Calculated properties

According to DFT-HSE06, Os2P2Th in No. 139 has a calculated VBM–CBM gap of 0.0 eV.

At the DFT-r2SCAN level, Bi5O12Y3 in No. 42 shows a net magnetization of 0.0 μ_B/atom.

At the r2SCAN+rVV10 level, AsCa3CuSe2 in No. 194 shows an enthalpy of formation of -1.7 eV per atom.

At the DFT-r2SCAN level, In2PdPt in No. 164 shows a modulus of elasticity in shear of 24 GPa and a Young's modulus (Y) of 68 GPa.